Computed values

* TiPtAg2 (P21/m): EAM (force field) lowest q = 0 optical phonon frequency ν_opt (minus sign if imaginary) 61.68 cm^-1
* monoclinic Co2Fe2Ni3 (#8): PBEsol density of states within about 0.2 eV of the Fermi energy 1.032 states/eV per atom, electron spin polarization in an energy window around EF -66.70 %, highest spin magnetic moment among all atomic sites 2.613 μB